Calculated properties

crystal; space group; system; theory; remark; result
gaseous ReO3(OMe); -; name: methoxotrioxorhenium; G0W0@ωB97X-D3(BJ)//ωB97X-D3(BJ); not checked against measurements; "vertical ionization energy from occupied level 1 (counted from the HOMO, degenerate levels as one) 11.9 eV; vertical ionization energy from occupied level 2 (counted from the HOMO, degenerate levels as one) 12.2 eV; vertical ionization energy from occupied level 3 (counted from the HOMO, degenerate levels as one) 12.5 eV; vertical ionization energy from occupied level 4 (counted from the HOMO, degenerate levels as one) 13.2 eV; vertical ionization energy from occupied level 5 (counted from the HOMO, degenerate levels as one) 14.5 eV; vertical ionization energy from occupied level 6 (counted from the HOMO, degenerate levels as one) 15.1 eV"
theta-aluminium oxide; -; defect pair of silicon at the aluminum position and a vacancy on the oxygen sublattice (Si_Al–V_O), charge 0, spin 1/2, on the Al site with 4 O at a mean 1.77 Å and the O site with 3 Al at a mean 1.79 Å, about C1 symmetry, nucleus: O with 1 Si at 1.75 Å and 3 Al at 1.94 to 2.10 Å, 4.46 Å from the atom with the most spin; HSE06; -; "principal component of A(¹⁷O) with the smallest absolute value -43.5 MHz; intermediate-magnitude principal value of the ¹⁷O hyperfine tensor -44.2 MHz; largest-magnitude principal value of the ¹⁷O hyperfine tensor -59.5 MHz; core contribution to the ¹⁷O Fermi contact term 3.12 MHz"
wurtzite Zn0.67Mg0.33O with Si on 2.08% of the cation sites and compensating vacancies on 2.08% of the cation sites; -; stress-free, one quasi-random Zn30Mg16SiO48 cell, uniform polarization reversal through the layered hexagonal structure; LDA; not checked against measurements; "ferroelectric switching barrier 46.1 meV per formula unit; relative energy of the reversed state (initial state = 0, dopants not redistributed) 1.1 meV per formula unit; P_s = ΔP/2 along the c axis 84.3 μC/cm2"
AlN(0001) with 3/4 ML of F (1 ML = one per top-layer Al atom); -; "surface F atom (bonded to Al; 0.1 Å below the adsorbate-free surface's top heavy atom; F-Al 1.66 Å; one of 3 alike) beside intact adsorbed SiMe3Cl, at a coverage of 1.00/nm²"; HSE06 ΔSCF on r2SCAN+rVV10 geometries; "its lab check passed, but had no case like this; the slab has an unscreened polarization field; the slab's own field lowers the top's lines by roughly 0.55 eV against the substrate's; at best metastable, as a reacted form is lower; a bond of the surface opens"; F 1s BE (vs. E_vac of the adsorbate-free surface, one-point calibration to experiment) 690.11 eV
hydrogenated amorphous silicon carbide (a-SiC:H, 42 at.% H, Si40C44H60 cell); -; reaction Si-Si + CH3OH → Si-OCH3 + H-Si of one molecule with one Si-Si bond, at one 2.39 Å bond picked for a low transition state, with the attacked Si bonded to 2 C and 2 Si, and the leaving Si to 1 H, 2 C and 1 Si at angles of 98°, 116° and 116° to the bond, in the product; r2SCAN+rVV10; the glass is a bond-switching model; "Bader charge on Si at the site of attack 2.31 e; AIM charge on the departing silicon atom 2.72 e; QTAIM charge of the molecule's O atom -1.40 e; transferred-H Bader charge -0.67 e"
(CH3)2NNH2 adsorbed on a (111) iridium surface already carrying 1.9 ethylcyclopentadienyl ligands per square nanometer; -; supercell area of 1.61 nm²; rev-vdW-DF2; -; "net Bader charge of the adsorbate 0.23 e; adsorption-induced work function shift Δφ -0.27 eV; highest-frequency harmonic mode of the adsorbate 3328 cm^-1"
monoclinic HfO2(001) after fluorination, with 7.6 F atoms/nm² in bridge sites; -; C atom (bonded to H, 2 C and Ru, and to Hf of the surface) of intact adsorbed Ru(EtCp)2, at a coverage of 0.95/nm²; HSE06 ΔSCF on r2SCAN+rVV10 geometries; "not checked against measurements; one of several forms of this termination; the surface is metastable, as it has a lower form"; core-level C 1s binding-energy shift (relative to C bonded to H, 2 C and Ru in gaseous Ru(EtCp)2, 1.43, 1.43 and 2.18 Å from its heavy neighbours) -0.09 eV
GaAs; F-43m; Ni on Ga's site at the As core of the Lomer edge dislocation, Burgers vector 1/2⟨110⟩, line along ⟨110⟩, glide plane (001), core structure: 5/7 ring, one defect per 16.0 Å of line; HSE06 on r2SCAN geometries; "not checked against measurements; includes the potential of a charged line, which depends on the cell; the crystal between the cell's cores is strongly sheared"; Fermi level above the bulk VBM at which the defect at the core changes between charge states -1 and -2 0.65 eV
gas-phase reaction Ru(dmpd)2 + Si(OH)(NH2)3 → Ru(OSi(NH2)3)(dmpd) + Hdmpd; -; "second reactant: a molecular model of a silanol on nitride; surface modeled: silicon nitride; Hdmpd: 2,4-dimethyl-1,3-pentadiene, dmpd: 2,4-dimethylpentadienyl"; PW6B95-D3(BJ)//ωB97X-D3(BJ); "not checked against measurements; the new group bends back onto the metal, which a surface may not allow"; heat of reaction ΔH at 298 K 82.7 kJ mol⁻¹
acid hydrolysis of the Ge–Si bond in the SiGe cluster model GeH(SiH3)(OH)-SiH3 by aqueous H3O⁺; -; reactants plus 3 explicit H2O, etchant conc. 1 M, direct non-adduct route; ωB97M-V/SMD//B3LYP-D4; "this method missed its lab check; a structure keeps a stray imaginary mode; probably too high, as the hydronium must stay beside the bond; ωB97M-V's barriers for Ge and SiGe are far above those from measured etch rates"; "ΔG‡ component at 25 °C from the electronic energy in vacuum 163.2 kJ mol⁻¹; solvation contribution to the Gibbs free energy of activation (implicit solvent, 25 °C) -27.6 kJ mol⁻¹; zero-point energy contribution to the Gibbs free energy of activation at 25 °C -5.0 kJ mol⁻¹; thermal enthalpy term ΔH‡_therm of the Gibbs energy of activation at 25 °C -2.1 kJ mol⁻¹; entropic contribution (−TΔS‡) to the Gibbs free energy of activation at 25 °C 56.1 kJ mol⁻¹"
amorphous InGaZnO4 (a-InGaZnO4); -; "O atom (bonded to 3 Ga; 2.76 Å from the defect) at an O vacancy with one H 2.3 Å away (charge -1; as H on metal; the missing O was bonded to 1 In and 2 Ga; the metals nearest to the vacant site are Ga at 1.5 Å, Zn at 1.6 Å, Zn at 2.3 Å, Ga at 2.5 Å and Ga at 3.0 Å)"; LAK on r2SCAN geometries; "such values missed their lab check; a learned potential made the glass; metals trap two of the electrons, and in HSE06 such forms are almost never as stable as charge +1"; ¹⁷O QCC (C_Q) 4.70 MHz
reaction 2 MoCl5(g) + 10/3 NH3(g) → Mo2N(s) + 7/6 N2(g) + 10 HCl(g); -; -; optB88-vdW//rev-vdW-DF2; this method missed its lab check, putting depositions too far uphill; "ΔE_elec of reaction 3.50 eV; reaction Gibbs energy at 200 °C with all gaseous species at partial pressures of 1 bar -0.99 eV; reaction Gibbs energy at 300 °C with all gaseous species at partial pressures of 1 bar -1.71 eV; reaction Gibbs energy at 400 °C with all gaseous species at partial pressures of 1 bar -2.45 eV"